Calculations on an oxygen vacancy close to the interface between nitrided SiO2 and Si(001) (4.0 Å into the amorphous SiO2 from interface 1, at a site bonded to 2 Si) with HISS (remark: one site in one model; one charge is only metastable; the same calculation in HSE06 missed its lab check) yield a transition level above valence band of Si (+2/0) of -0.60 eV and a transition level above valence band of Si (+1/0) of -1.55 eV.